Relaxed structures from a DFT study of Cr on Al's site at the threading screw (c-type) dislocation in AlN (P63mc)

They can include metastable forms and reference structures, such as a clean host or a free molecule. Learned potentials proposed many of the starting structures, and made any amorphous part.

The defect in the dipole's cell (Al335CrN336, charge +1, net moment 2 μB), relaxed in r2SCAN:
672
Lattice="17.0646 -18.8737 2.4891 20.2065 18.8737 -2.4891 0 0 9.9566" pbc="T T T"
N 26.643 11.684 -1.417
N 17.376 11.67 -1.332
N 15.837 14.326 -1.323
N 20.457 11.694 -1.207
N 23.551 11.697 -1.236
N 18.904 14.407 -1.109
N 22.003 14.405 -1.055
Al 14.229 9.881 -1.021
Al 26.67 9.885 -0.87
Al 15.8 7.217 -0.821
Al 17.351 9.879 -0.765
Al 15.796 12.534 -0.829
N 20.442 17.111 -0.808
Al 25.108 7.203 -0.735
Al 20.451 9.889 -0.652
Al 23.557 9.894 -0.687
Al 25.118 12.582 -0.676
Al 17.345 4.501 -0.55
Al 18.898 7.188 -0.642
Al 22.003 7.194 -0.612
Al 18.898 12.585 -0.628
Al 22.006 12.587 -0.577
Al 20.448 4.497 -0.455
Al 23.558 4.502 -0.499
Al 17.336 15.274 -0.53
Al 20.451 15.279 -0.399
Al 18.9 1.808 -0.221
Al 22.004 1.808 -0.204
N 4.912 4.51 -0.113
N 31.112 1.781 -0.036
Al 23.521 -0.883 0.142
Al 1.797 0.887 0.078
Al 4.895 0.886 0.083
Al 35.952 0.882 0.118
N 7.979 4.617 0.094
Al 14.121 -0.924 0.202
Al 7.938 0.929 0.246
Al 32.756 0.896 0.229
N 9.333 2.075 0.17
N 32.806 4.493 0.193
Al 26.568 -0.926 0.346
N 9.598 7.209 0.403
Al 15.769 -3.581 0.497
Al 6.452 3.598 0.476
N 11.155 9.895 0.549
N 11.067 -4.501 0.6
Al 25.073 -3.596 0.551
N 11.158 4.503 0.588
N 29.766 -4.506 0.688
Al 29.688 -1.45 0.668
Al 11.062 1.498 0.672
N 29.687 4.492 0.688
Al 12.667 -3.528 0.825
Al 7.978 6.349 0.807
N 12.709 7.203 0.762
Al 26.603 -6.339 0.906
Al 31.293 3.515 0.881
Al 9.446 3.771 0.88
N 28.185 7.192 0.89
N 14.257 9.897 0.88
Al 28.078 -3.739 0.984
N 31.466 -1.955 1.033
N 12.873 1.959 1.039
N 26.632 9.879 1.03
N 7.977 -4.484 1.054
N 14.281 4.551 1.099
N 15.816 7.207 1.079
N 17.361 9.895 1.133
N 15.808 12.592 1.066
Al 11.132 -6.283 1.179
N 9.561 -1.735 1.218
N 26.604 4.51 1.154
Al 11.116 6.301 1.168
N 25.074 7.197 1.161
N 20.448 9.896 1.248
N 23.538 9.9 1.213
N 25.09 12.598 1.226
Al 9.573 -8.987 1.321
Al 29.735 -6.309 1.276
N 4.899 -4.474 1.343
N 17.346 4.471 1.349
Al 29.78 6.287 1.284
N 18.901 7.18 1.258
N 21.991 7.186 1.289
Al 12.671 8.993 1.321
N 18.904 12.608 1.272
N 21.996 12.605 1.323
N 28.098 1.817 1.387
N 20.442 4.472 1.447
N 23.536 4.48 1.403
N 17.352 15.316 1.364
Al 9.565 -3.616 1.509
N 6.426 -1.773 1.523
Al 28.222 8.988 1.471
Al 14.224 11.681 1.475
N 20.448 15.306 1.499
Al 8.017 -6.297 1.551
Al 31.32 -3.67 1.596
N 34.381 -1.74 1.612
N 15.77 1.745 1.584
N 25.057 1.778 1.609
Al 12.703 3.678 1.56
Al 14.235 6.34 1.577
Al 15.787 9.001 1.623
N 3.345 -1.767 1.661
N 18.881 1.766 1.68
N 21.984 1.77 1.698
Al 28.186 3.696 1.663
Al 26.65 6.325 1.658
Al 25.1 8.995 1.725
Al 17.344 11.68 1.745
Al 26.652 11.656 1.666
Al 15.785 14.369 1.725
Al 17.333 6.293 1.817
Al 18.894 8.985 1.802
Al 21.998 8.993 1.839
Al 23.553 11.689 1.842
Al 6.467 -3.607 1.912
Al 15.771 3.603 1.919
Al 20.442 6.292 1.921
Al 23.547 6.301 1.876
Al 20.446 11.687 1.869
N 17.307 -0.932 1.998
N 20.431 -0.925 1.996
N 23.538 -0.927 2.046
N 1.793 0.927 1.978
N 4.898 0.932 1.988
N 35.943 0.934 2.011
Al 25.093 3.62 1.994
Al 18.888 14.383 1.968
Al 22.001 14.381 2.022
Al 3.356 -3.597 2.07
N 14.098 -0.978 2.122
N 7.943 0.942 2.111
N 32.733 0.987 2.149
Al 18.881 3.599 2.084
Al 21.988 3.602 2.107
Al 7.881 -0.885 2.219
N 26.591 -0.926 2.211
Al 32.755 -0.94 2.22
Al 10.671 -0.718 2.201
Al 29.354 0.795 2.17
Al 14.136 0.944 2.191
N 18.863 -14.374 2.323
N 18.875 -3.611 2.268
N 21.991 -3.61 2.294
Al 4.891 -0.909 2.329
Al 17.315 0.908 2.343
Al 26.511 0.904 2.335
Al 20.442 17.071 2.264
N 15.734 -14.375 2.411
N 20.432 -6.293 2.446
N 15.755 -3.619 2.393
Al 1.795 -0.906 2.365
N 29.574 -0.923 2.4
Al 35.949 -0.906 2.357
Al 20.426 0.909 2.384
Al 23.516 0.913 2.389
N 10.973 0.999 2.433
N 6.471 3.623 2.382
N 17.311 -11.688 2.508
N 20.425 -11.677 2.482
N 18.873 -8.989 2.52
N 17.319 -6.3 2.494
N 23.549 -6.296 2.549
N 25.103 -3.612 2.454
N 23.523 -11.642 2.605
N 15.763 -9.004 2.63
N 21.982 -8.975 2.557
N 14.191 -11.683 2.685
N 25.103 -8.987 2.742
N 14.208 -6.34 2.691
N 12.639 -3.682 2.73
Al 15.743 -1.769 2.732
Al 18.87 -1.782 2.675
Al 21.979 -1.783 2.701
Al 3.351 1.784 2.666
N 9.551 3.698 2.739
N 8.023 6.328 2.707
Al 20.419 -15.293 2.847
N 26.655 -6.304 2.807
Al 25.069 -1.783 2.838
Al 6.433 1.787 2.769
Al 34.399 1.775 2.758
N 31.288 3.698 2.776
Al 17.313 -15.292 2.863
N 12.64 -8.993 2.884
Al 20.429 -4.478 2.924
N 28.189 -3.633 2.861
Al 14.203 -15.295 3.025
Al 18.874 -12.595 3.027
N 11.07 -11.682 2.994
Al 17.328 -4.48 2.971
Al 23.531 -4.482 3.018
Al 9.491 1.851 3.042
Al 4.906 4.487 2.962
Al 15.771 -12.595 3.126
Al 21.969 -12.585 3.077
Al 17.332 -9.898 3.142
Al 20.427 -9.886 3.108
Al 18.881 -7.184 3.074
Al 21.976 -7.176 3.106
N 11.084 -6.302 3.08
Al 28.187 -1.787 3.147
N 11.158 6.278 3.069
Al 23.515 -9.867 3.226
N 9.533 -8.989 3.219
Al 15.79 -7.206 3.194
N 29.778 -6.274 3.176
Al 14.243 -4.538 3.177
Al 7.975 4.524 3.225
Al 32.896 4.545 3.239
N 29.737 6.306 3.185
N 12.709 8.972 3.221
Al 14.228 -9.892 3.321
Al 25.074 -7.191 3.289
Al 26.608 -4.502 3.31
Al 12.727 -1.958 3.317
Al 31.416 1.974 3.335
Al 12.665 -12.59 3.37
N 9.423 -3.723 3.378
N 28.191 8.993 3.372
N 14.267 11.669 3.373
Al 26.632 -9.877 3.479
Al 12.679 -7.2 3.476
N 7.956 -6.329 3.451
N 31.316 -3.527 3.506
N 12.671 3.522 3.457
N 28.078 3.755 3.516
N 14.25 6.271 3.472
Al 9.564 7.192 3.474
N 15.81 8.974 3.521
Al 11.122 -9.893 3.622
Al 28.186 -7.188 3.593
N 26.605 6.341 3.557
N 25.079 9 3.625
Al 11.122 9.883 3.628
N 17.374 11.671 3.64
N 26.634 11.673 3.567
N 15.85 14.36 3.611
Al 11.101 -4.511 3.665
Al 11.073 4.495 3.686
N 17.35 6.266 3.716
N 18.909 8.972 3.701
N 21.997 8.985 3.74
N 23.547 11.702 3.743
Al 9.567 -7.205 3.837
Al 29.718 -4.495 3.766
N 6.426 -3.575 3.822
N 10.964 -1.374 3.798
N 29.638 1.412 3.784
N 15.789 3.561 3.81
Al 29.769 4.529 3.77
N 20.447 6.271 3.82
N 23.535 6.281 3.777
N 20.456 11.692 3.77
N 25.077 3.584 3.901
Al 12.662 7.186 3.851
N 18.909 14.4 3.871
N 22.007 14.407 3.923
N 3.337 -3.57 3.969
N 18.89 3.571 3.982
N 21.987 3.572 4.007
Al 28.218 7.211 3.96
Al 14.227 9.874 3.96
N 7.902 -0.867 4.066
N 32.783 -0.853 4.147
N 14.129 0.865 4.105
Al 26.661 9.883 4.113
Al 15.801 12.55 4.131
Al 7.966 -4.591 4.17
Al 9.286 -2.053 4.203
N 4.878 -0.875 4.229
N 17.315 0.875 4.236
N 26.575 0.892 4.188
Al 14.198 4.484 4.153
Al 15.777 7.185 4.157
Al 25.086 7.228 4.247
Al 17.343 9.873 4.21
N 20.461 17.109 4.166
N 1.789 -0.876 4.264
N 35.95 -0.87 4.251
N 20.435 0.88 4.283
N 23.533 0.881 4.29
Al 12.461 1.764 4.262
Al 27.971 2.065 4.295
Al 26.603 4.61 4.271
Al 18.886 7.184 4.334
Al 20.445 9.888 4.326
Al 23.549 9.902 4.293
Al 25.116 12.586 4.303
Al 4.899 -4.5 4.421
Al 31.227 -1.84 4.371
Al 17.315 4.49 4.425
Al 21.991 7.197 4.367
Al 18.898 12.579 4.351
Al 22.005 12.589 4.402
Al 20.433 4.496 4.523
Al 23.536 4.508 4.48
Al 17.349 15.269 4.451
N 15.812 -1.824 4.628
N 18.904 -1.81 4.574
N 22.026 -1.807 4.602
Al 34.371 -1.8 4.646
N 3.381 1.812 4.566
Al 15.71 1.8 4.604
N 34.471 1.835 4.649
Al 20.457 15.278 4.577
N 20.423 -15.26 4.748
Al 3.344 -1.805 4.745
Al 6.43 -1.806 4.659
N 25.183 -1.802 4.741
N 6.517 1.81 4.671
Al 25.07 1.823 4.737
N 17.308 -15.258 4.762
N 20.452 -4.495 4.825
Al 18.865 1.805 4.75
Al 21.98 1.809 4.782
N 14.189 -15.249 4.919
N 18.876 -12.576 4.927
N 17.338 -4.506 4.871
N 23.579 -4.493 4.922
N 9.7 1.856 4.9
N 4.938 4.5 4.865
N 15.76 -12.572 5.026
N 21.986 -12.567 4.978
N 17.33 -9.894 5.041
N 20.438 -9.88 5.009
N 18.889 -7.192 4.974
N 22.001 -7.182 5.007
N 23.546 -9.87 5.125
N 15.791 -7.226 5.092
N 14.27 -4.614 5.073
N 12.915 -2.073 5.15
N 28.46 -1.781 5.087
Al 17.353 -0.884 5.07
Al 20.452 -0.884 5.073
Al 23.573 -0.88 5.124
Al 1.825 0.887 5.056
Al 4.935 0.882 5.072
Al 36.01 0.888 5.087
N 8.057 4.515 5.115
N 32.914 4.626 5.138
Al 17.311 -17.088 5.164
N 14.21 -9.875 5.219
N 25.117 -7.193 5.187
N 26.701 -4.499 5.201
Al 14.309 -0.928 5.227
Al 8.128 0.923 5.175
N 31.613 2.108 5.157
N 12.651 -12.533 5.26
Al 18.894 -3.578 5.347
Al 26.765 -0.896 5.266
Al 32.99 0.946 5.27
Al 18.873 -14.393 5.4
N 26.668 -9.887 5.377
N 12.65 -7.204 5.378
Al 21.999 -3.578 5.371
N 9.61 7.193 5.372
Al 15.773 -14.391 5.489
N 11.091 -9.884 5.522
N 28.234 -7.201 5.491
Al 20.437 -6.276 5.525
Al 15.795 -3.595 5.459
Al 25.108 -3.578 5.547
Al 6.478 3.58 5.471
N 11.156 9.878 5.527
Al 17.333 -11.695 5.586
Al 20.427 -11.686 5.559
Al 18.885 -8.985 5.597
Al 21.978 -8.974 5.637
Al 17.343 -6.286 5.568
Al 23.54 -6.277 5.63
N 11.089 -4.5 5.565
Al 11.184 -1.499 5.65
Al 29.94 1.447 5.575
N 11.18 4.498 5.579
Al 23.514 -11.669 5.692
Al 15.797 -9.001 5.709
N 9.537 -7.198 5.738
N 29.821 -4.518 5.661
N 29.754 4.516 5.664
N 12.706 7.187 5.748
Al 14.237 -11.67 5.758
Al 25.082 -8.986 5.819
Al 14.27 -6.347 5.784
Al 9.58 3.526 5.802
Al 8.017 6.292 5.778
Al 26.643 -6.293 5.878
Al 12.801 -3.77 5.859
Al 28.225 -3.562 5.898
Al 31.46 3.773 5.927
N 28.19 7.207 5.862
N 14.261 9.875 5.858
Al 12.68 -8.991 5.962
N 9.373 -1.958 6.015
N 14.27 4.482 6.035
N 26.644 9.901 6.012
N 15.844 12.535 6.031
Al 11.129 -11.671 6.078
Al 11.13 -6.298 6.144
N 7.964 -4.548 6.074
N 28.169 1.913 6.132
N 15.811 7.183 6.052
N 25.084 7.206 6.147
N 17.369 9.87 6.108
N 12.686 1.734 6.201
N 26.631 4.535 6.171
Al 11.114 6.28 6.158
N 18.905 7.173 6.235
N 20.454 9.892 6.227
N 23.544 9.905 6.193
N 25.102 12.609 6.202
Al 9.575 -8.987 6.296
Al 29.739 -6.305 6.265
N 4.898 -4.467 6.321
N 31.384 -1.822 6.276
N 17.348 4.472 6.328
Al 29.785 6.312 6.255
N 21.997 7.184 6.268
Al 12.673 8.979 6.299
N 18.914 12.597 6.253
N 22.004 12.606 6.302
N 20.451 4.47 6.425
N 23.552 4.472 6.381
Al 28.229 9.001 6.449
Al 14.237 11.659 6.443
N 17.369 15.299 6.359
Al 9.543 -3.677 6.536
N 34.436 -1.766 6.547
N 15.821 1.773 6.508
Al 12.681 3.614 6.49
Al 14.23 6.294 6.531
N 20.464 15.305 6.476
Al 8.011 -6.336 6.553
Al 31.329 -3.697 6.578
N 3.363 -1.763 6.646
N 6.475 -1.744 6.556
N 25.146 1.755 6.634
Al 28.223 3.667 6.61
Al 15.788 8.981 6.596
Al 26.676 11.69 6.644
N 18.903 1.769 6.651
N 22.014 1.768 6.682
Al 26.664 6.341 6.651
Al 25.11 9.007 6.706
Al 17.363 11.648 6.724
Al 15.843 14.273 6.732
Al 17.337 6.291 6.795
Al 18.902 8.976 6.78
Al 22.005 8.991 6.818
Al 20.457 11.683 6.848
Al 23.565 11.695 6.82
Al 6.474 -3.601 6.892
Cr 29.854 -0.945 6.899
Al 15.779 3.607 6.896
Al 20.448 6.289 6.899
Al 23.556 6.299 6.853
Al 18.909 14.374 6.947
N 17.352 -0.931 6.976
N 20.458 -0.924 6.973
N 23.579 -0.927 7.018
N 1.823 0.928 6.957
N 4.943 0.934 6.967
N 35.997 0.934 6.991
Al 25.12 3.613 6.973
Al 22.016 14.383 7
N 17.337 -17.057 7.062
Al 3.361 -3.595 7.052
N 14.305 -0.943 7.093
N 8.151 0.979 7.096
N 32.977 0.952 7.124
Al 18.89 3.6 7.059
Al 22.002 3.601 7.088
N 18.891 -3.611 7.247
N 26.763 -0.963 7.174
Al 8.109 -0.943 7.164
Al 32.946 -0.879 7.226
Al 11.576 0.715 7.182
N 30.191 0.676 7.197
Al 14.365 0.884 7.202
Al 20.468 17.07 7.247
N 18.883 -14.373 7.301
N 22.005 -3.61 7.271
Al 1.814 -0.906 7.345
Al 4.929 -0.906 7.312
Al 35.983 -0.906 7.334
Al 17.355 0.91 7.317
Al 26.768 0.954 7.253
N 15.771 -14.36 7.389
N 20.44 -6.296 7.425
N 15.778 -3.621 7.365
N 25.121 -3.613 7.441
N 11.273 -1.002 7.413
Al 20.451 0.91 7.36
Al 23.57 0.912 7.363
N 6.492 3.62 7.367
N 17.326 -11.681 7.486
N 20.438 -11.681 7.461
N 18.882 -8.989 7.498
N 21.992 -8.984 7.536
N 17.33 -6.301 7.47
N 23.554 -6.298 7.529
N 23.547 -11.676 7.588
N 15.776 -8.989 7.61
Al 3.379 1.785 7.641
N 14.224 -11.639 7.659
N 25.105 -9.002 7.716
N 14.225 -6.325 7.685
N 12.696 -3.697 7.718
Al 18.898 -1.782 7.656
Al 22.002 -1.781 7.676
Al 6.505 1.77 7.705
N 9.609 3.681 7.708
N 8.036 6.337 7.669
Al 17.336 -15.29 7.842
Al 20.438 -15.294 7.825
N 26.657 -6.34 7.769
N 28.218 -3.704 7.788
Al 15.815 -1.786 7.753
Al 25.115 -1.767 7.779
Al 34.476 1.79 7.784
N 31.317 3.627 7.789
N 12.647 -8.979 7.862
Al 17.343 -4.484 7.947
Al 20.44 -4.479 7.902
Al 4.918 4.48 7.944
Al 14.242 -15.269 7.988
Al 18.885 -12.594 8.006
N 11.09 -11.658 7.982
N 11.089 -6.276 8.045
Al 23.538 -4.481 7.999
Al 12.757 -1.852 8.024
Al 31.42 1.776 8.048
Al 15.786 -12.582 8.101
Al 21.982 -12.595 8.059
Al 17.34 -9.893 8.121
Al 20.433 -9.889 8.087
Al 18.888 -7.185 8.052
Al 21.982 -7.182 8.084
N 11.162 6.299 8.06
Al 23.525 -9.89 8.203
N 9.538 -8.968 8.198
Al 15.802 -7.197 8.181
N 29.778 -6.314 8.165
Al 14.272 -4.522 8.205
Al 26.616 -4.548 8.248
Al 8.003 4.536 8.154
N 29.736 6.263 8.157
N 12.71 8.983 8.199
Al 14.242 -9.867 8.303
Al 25.073 -7.208 8.261
Al 28.082 -1.97 8.333
Al 9.52 1.958 8.294
Al 32.905 4.497 8.261
N 28.196 8.978 8.35
N 14.264 11.672 8.344
Al 12.713 -12.52 8.359
N 7.996 -6.27 8.448
N 31.425 -3.753 8.441
N 9.575 -3.522 8.434
N 12.824 3.722 8.36
N 14.29 6.327 8.432
Al 26.632 -9.895 8.455
Al 12.683 -7.187 8.45
N 28.187 3.522 8.523
N 26.643 6.285 8.546
Al 9.565 7.195 8.457
N 15.82 8.992 8.497
Al 11.127 -9.873 8.604
Al 28.182 -7.208 8.576
Al 11.145 4.509 8.645
N 25.093 8.987 8.603
Al 11.12 9.88 8.606
Al 11.173 -4.494 8.663
Al 29.751 -4.534 8.743
N 29.878 -1.375 8.663
N 17.363 6.276 8.698
N 18.915 8.973 8.681
N 22.003 8.983 8.718
Al 9.584 -7.183 8.828
N 6.457 -3.559 8.783
N 11.283 1.372 8.778
N 15.82 3.574 8.806
Al 29.806 4.483 8.753
N 20.457 6.271 8.799
N 23.548 6.273 8.752
Al 12.678 7.201 8.818
N 25.097 3.568 8.868
Al 28.232 7.194 8.949
N 3.356 -3.569 8.95
N 14.346 0.866 9.05
N 18.91 3.572 8.958
N 22.003 3.572 8.986
Al 8.047 -4.483 9.128
N 8.117 -0.863 9.079
N 32.953 -0.862 9.077
Al 31.569 -2.046 9.166
Al 9.782 -1.763 9.236
N 1.813 -0.877 9.243
N 4.933 -0.873 9.205
N 35.987 -0.874 9.234
N 17.37 0.876 9.216
N 26.718 0.864 9.173
Al 12.96 2.052 9.184
Al 26.662 4.523 9.226
Al 14.279 4.591 9.152
N 20.457 0.879 9.259
N 23.563 0.874 9.257
Al 4.93 -4.488 9.397
N 3.347 1.813 9.54
Al 28.175 1.916 9.504
Al 6.535 -1.799 9.576
N 18.873 -1.809 9.557
N 21.988 -1.81 9.575
N 6.438 1.827 9.601
Al 15.816 1.807 9.645
N 17.322 -15.257 9.743
N 20.437 -15.259 9.725
Al 3.379 -1.802 9.716
N 15.734 -1.81 9.655
N 25.08 -1.818 9.677
Al 34.434 -1.803 9.666
Al 25.124 1.811 9.663
N 34.351 1.807 9.686
N 17.311 -4.499 9.85
N 20.433 -4.496 9.802
N 14.21 -15.251 9.894
N 18.877 -12.573 9.906
N 23.546 -4.505 9.899
N 12.552 -1.858 9.881
N 15.761 -12.568 10.002
N 21.989 -12.574 9.958
N 17.321 -9.885 10.021
N 20.433 -9.882 9.987
N 18.876 -7.189 9.954
N 21.988 -7.187 9.984
Al 17.341 -17.087 10.147
N 23.538 -9.879 10.1
N 15.764 -7.199 10.078
N 26.618 -4.596 10.148
N 14.19 -4.517 10.096
Al 17.314 -0.882 10.06
Al 20.427 -0.884 10.052
N 14.203 -9.879 10.203
N 25.09 -7.222 10.161
N 27.984 -2.051 10.164
N 12.652 -12.568 10.259
N 12.635 -7.198 10.349
Al 18.875 -3.578 10.325
Al 21.978 -3.58 10.35
Al 18.882 -14.391 10.379
N 26.664 -9.888 10.357
Al 15.781 -14.385 10.465
Al 20.428 -11.687 10.538
N 11.087 -9.893 10.502
N 28.218 -7.208 10.478
Al 20.427 -6.276 10.503
Al 17.331 -11.689 10.564
Al 18.879 -8.983 10.576
Al 21.973 -8.977 10.613
Al 17.329 -6.279 10.552
Al 23.526 -6.287 10.605
Al 14.235 -11.679 10.745
Al 23.517 -11.673 10.662
Al 15.784 -8.988 10.69
N 9.54 -7.193 10.725
Al 25.071 -9 10.797
Al 14.228 -6.295 10.757
Al 12.675 -8.986 10.941
Al 11.123 -11.687 11.054
N 17.294 -17.062 12.048
